Simulation summary

As measured, Na2BaSnS4 (tetragonal, I-42d) has a density of 3.498 g/cm³ (single crystal, calculated from X-ray cell).
Task: estimate the vdW-DF-cx result for Na₂BaSnS₄ [I-42m].
Answer: D_calc 3.42 g/cm^3

Q: What does DFT-r2SCAN give for LiAlSe2 [I-42d]?
A: The D_calc is 3.44 g/cm^3, the energy relative to competing phases is -101 meV/atom and the cohesive energy per atom is 3.82 eV/atom.